monoclinic Cu3Se2 (Cm), Te dopant on a Se site, 1 out of 12 by DFT-PBE (remark: doubtful) => density of states within about 0.4 eV of the Fermi level 0.569 states/eV per atom
Re2CrMoO12, isolated sheet by DFT-PBE => density of states within about 0.4 eV of the Fermi level 0.146 states/eV per atom, spin polarisation near the Fermi level 15.27 %, energy of mixing from ReMoO6 and ReCrO6 as such sheets -17.47 meV/atom